First-principles data

formula  case  functional  remark  result
In2O3 (Ia-3) with Hf on 1.56% of the In sites (4.8×10²⁰ cm⁻³)  periodic array of neutral dopants, site beside 6 O, at the undoped r2SCAN lattice, site symmetry 2, no spin-orbit coupling  LAK on r2SCAN geometries  the same calculation in HSE06 missed its lab check; another form is close in energy, and other methods may prefer it  calculated energy gap change of the dopant-free host with an equal number of excess electrons in a homogeneous neutralizing background -0.002 eV; optical band gap widening (undoped host, same electron concentration, jellium background) 0.820 eV; optical effective mass of the undoped host with the same number of electrons added in a jellium background 0.334 m0; unscreened Drude plasma energy with the dopants replaced by jellium at the same free-electron density 1.40 eV
F-43m BP containing 6.7×10²⁰ cm⁻³ of Si_B defects (1.56% of B sites)  non-SOC calculation, ordered array of neutral impurities, host at its undoped r2SCAN lattice constants  LAK on r2SCAN geometries  the same calculation in HSE06 missed its lab check  calculated energy gap change of the dopant-free host with an equal number of excess electrons in a homogeneous neutralizing background -0.005 eV; optical effective mass of the undoped host with the same number of electrons added in a jellium background 0.378 m0; unscreened Drude plasma energy with the dopants replaced by jellium at the same free-electron density 1.56 eV
heavily B-doped Si₃Ge (P-4m2) with 1.04% substitution on the Si sublattice (3.8×10²⁰ cm⁻³)  ordered alloy, neutral-dopant supercell, site adjacent to 4 Si atoms, cell held at the pristine r2SCAN lattice, -42m point symmetry at the site, spin-orbit coupling omitted  TASK on r2SCAN geometries  the same calculation in HSE06 missed its lab check; another form is close in energy, and other methods may prefer it  calculated Eg(charged) − Eg(neutral) for the undoped host with as many holes in jellium 0.008 eV; optical effective mass of the undoped host with the same number of holes in a jellium background 0.295 m0; unscreened plasma energy of the undoped host at the same hole concentration with a jellium background 1.33 eV
As-doped ZnSe (F-43m, 6.25% of Se sites substituted, 1.4×10²¹ cm⁻³)  non-SOC calculation, ordered array of neutral impurities, host at its undoped r2SCAN lattice constants  LAK on r2SCAN geometries  the same calculation in HSE06 missed its lab check  calculated Eg(charged) − Eg(neutral) for the undoped host with as many holes in jellium 0.025 eV; optical bandgap increase of the undoped host with as many holes in a homogeneous neutralizing background 0.437 eV; optical effective mass of the undoped host with the same number of holes in a jellium background 0.747 m0; unscreened plasma energy of the undoped host at the same hole concentration with a jellium background 1.59 eV
2H-phase MoTe₂ (P63/mmc) with 1.56% As-for-Te substitution (dopant concentration 4.1×10²⁰ cm⁻³)  layered bulk crystal, periodic neutral dopants, pristine r2SCAN+rVV10 cell, no SOC  r2SCAN on r2SCAN+rVV10 geometries  the same calculation in HSE06 missed its lab check  calculated Eg(charged) − Eg(neutral) for the undoped host with as many holes in jellium 0.004 eV
CdTe (F-43m) with Br on 3.12% of the Te sites (4.5×10²⁰ cm⁻³)  periodic array of neutral dopants, at the undoped r2SCAN+rVV10 lattice, no spin-orbit coupling  LAK on r2SCAN geometries  the same calculation in HSE06 missed its lab check  calculated energy gap change of the dopant-free host with an equal number of excess electrons in a homogeneous neutralizing background -0.004 eV